With r2SCAN+rVV10, we obtain for F-43m ScPdSb(110) on Fm-3m Xe(100), fit 2 a work of separation of 0.210 J/m², a shortest distance across of 3.25 Å and an interface dipole of 1.07 eV.

With r2SCAN+rVV10, we obtain for the Cu(111)/Mg4Ta2O9(0001) interface (remark: this method failed a lab check: work of separation) a work of separation of 0.776 J/m².

With r2SCAN+rVV10 with HSE06 band edges, we obtain for the cubic CdS(110)/RuSb2(010) heterojunction a valence offset (film less substrate) of -1.15 eV and a conduction offset (film less substrate) of 0.442 eV.

Calculations on the In0.0625Al0.875Ga0.0625P/GaP0.5625As0.4375 heterojunction, strained to GaP (001) with HSE06 + SOC yield an electron barrier from the first layer into the second of 0.532 eV, a hole barrier from the first layer into the second of -0.827 eV, a calculated first layer's gap of 2.15 eV and a calculated second layer's gap of 1.85 eV.

With r2SCAN+rVV10, we obtain for the Pt(111)/trigonal GeO2(10-10) interface, fit 2 a shortest distance across of 1.98 Å.

With r2SCAN+rVV10 with HSE06 band edges, we obtain for the BaSiO3(001)/BaTe3(101) heterojunction, fit 2 a valence offset (film less substrate) of -2.32 eV and a conduction offset (film less substrate) of 2.76 eV.

With r2SCAN, we obtain for BaSrPb6 (Fm-3m) a density of 9.43 g/cm³, a cohesive energy of 3.04 eV/atom and a states at Fermi level of 0.262 per eV per atom.

With r2SCAN+rVV10, we obtain for the monoclinic HfZrO4(001) [ferroelectric hafnia (100)]/CdCN2(01-12) interface a work of separation of 0.995 J/m², a shortest distance across of 2.16 Å and an interface dipole of 0.920 eV.

Calculations on a (02-27)-oriented surface of Ba3Lu4O9 (R32, #155) with r2SCAN yield a surface energy of 1.06 J/m².

Calculations on Pnnm OsSb2(101) on P42/mnm SnO2(100), fit 2 with r2SCAN+rVV10 yield a work of separation of 1.33 J/m², a shortest distance across of 2.01 Å and an interface dipole of -0.867 eV.

Calculations on Nb(110) on TiAl-ended Ti3AlN(001) (antiperovskite structure) with r2SCAN+rVV10 yield a work of separation of 3.41 J/m², a work of adhesion (at most twice the metal's surface energy) of 3.41 J/m², a contact angle of 67.8 degrees and a spacing of 2.35 Å.

With r2SCAN+rVV10 with HSE06 band edges, we obtain for the SrCN2(11-20)/Cu2ZnGeSe4(101) heterojunction a valence offset (film less substrate) of -1.59 eV and a conduction offset (film less substrate) of 2.03 eV.

With r2SCAN+rVV10, we obtain for the TiSi2(001) (Fddd)/ZnSiAs2(110) interface a shortest distance across of 2.40 Å and an interface dipole of -0.847 eV.

Calculations on Fm-3m NaCl(100) on R-3m Bi2Te3(0001) with r2SCAN+rVV10 with HSE06 band edges yield a valence offset (film less substrate) of -2.18 eV and a conduction offset (film less substrate) of 4.24 eV.

With r2SCAN+rVV10 with HSE06 band edges, we obtain for the LiCoO2(10-14)/Si(110) heterojunction, fit 3 a valence offset (film less substrate) of -1.72 eV and a conduction offset (film less substrate) of 1.42 eV.

Calculations on the Nb3B4(001)/BP(110) interface with r2SCAN+rVV10 (remark: this method failed a lab check: work of separation) yield a work of separation of 3.49 J/m².

Calculations on the Pt(111)/Na2S(111) interface with r2SCAN+rVV10 yield a shortest distance across of 2.52 Å and an interface dipole of 3.80 eV.

With r2SCAN+rVV10 with HSE06 band edges, we obtain for IrO2(100) on ZnAl2O4(110) (remark: this method failed a lab check: a barrier's change between two metals on one substrate) an electron barrier of 3.87 eV and a hole barrier of 2.17 eV.

Calculations on the GaAs(110)/CuGaS2(101) heterojunction with r2SCAN+rVV10 with HSE06 band edges yield a valence offset (film less substrate) of 0.569 eV and a conduction offset (film less substrate) of -0.309 eV.

Calculations on chalcopyrite-ordered GaSb0.5As0.5 with r2SCAN+rVV10 yield a work of adhesion to Mg(0001) by r2SCAN+rVV10 of 1.05 J/m², an energy of the interface with Mg(0001) by r2SCAN+rVV10 of 0.41 J/m² and a wetting ratio with Mg(0001) by r2SCAN+rVV10 of 0.741.

With r2SCAN+rVV10, we obtain for I-4 ZnGa2S4(100) on P21/c TaON(100) a work of separation of 0.770 J/m², a shortest distance across of 1.82 Å and an interface dipole of 0.625 eV.

Calculations on the cubic ZrO2(111)/hexagonal MoTe2(0001) interface with r2SCAN+rVV10 yield a work of separation of 0.470 J/m², a shortest distance across of 3.44 Å and an interface dipole of 0.442 eV.

With r2SCAN+rVV10 with HSE06 band edges, we obtain for the BaAgP(10-10)/ScNiSb(100) heterojunction, fit 3 a valence offset (film less substrate) of 0.0809 eV and a conduction offset (film less substrate) of 0.456 eV.

With a dielectric-dependent hybrid + SOC, we obtain for the β-Ga1.75In0.25O3/β-Al0.5In0.25Ga1.25O3 heterojunction, strained to β-Al0.25In0.25Ga1.5O3 (−201) (remark: this method failed a lab check: barrier for holes) a hole barrier from the first layer into the second of -0.0505 eV.